Calculated properties

Pb2SSe (P21/m); PBE; minimum distance from Pb to its nearest neighbors: 2.995 Å; distance from lead to the furthest atom in its first coordination sphere: 3.118 Å
ScPb2NbO6 (#38), -1% biaxial strain in the (001) plane; PBEsol (remark: doubtful); minimum distance from Pb to its nearest neighbors: 2.399 Å
PbSi2Ge3 (#8); PBEsol; minimum distance from Pb to its nearest neighbors: 2.628 Å; distance from lead to the furthest atom in its first coordination sphere: 2.700 Å
Sn2PbSi5 (#6); PBE; minimum distance from Pb to its nearest neighbors: 2.660 Å; distance from lead to the furthest atom in its first coordination sphere: 2.887 Å
PbTiN2 (#129); r2SCAN (remark: doubtful); minimum distance from Pb to its nearest neighbors: 2.417 Å; distance from lead to the furthest atom in its first coordination sphere: 2.417 Å
SiPbN2F2 (#65), at 5 GPa; PBEsol (remark: doubtful); minimum distance from Pb to its nearest neighbors: 2.000 Å; distance from lead to the furthest atom in its first coordination sphere: 2.000 Å
BaPbSn2O6 (#38), -4.5% biaxial strain in the (100) plane; r2SCAN (remark: doubtful); minimum distance from Pb to its nearest neighbors: 2.477 Å; distance from lead to the furthest atom in its first coordination sphere: 2.477 Å
BaPbZr2O6 (#38), at 3 GPa; r2SCAN (remark: doubtful); minimum distance from Pb to its nearest neighbors: 2.366 Å; distance from lead to the furthest atom in its first coordination sphere: 2.366 Å
Sr2In2AlPb (#156), +3.6% uniaxial strain along [1-100]; PBE (remark: doubtful); minimum distance from Pb to its nearest neighbors: 3.078 Å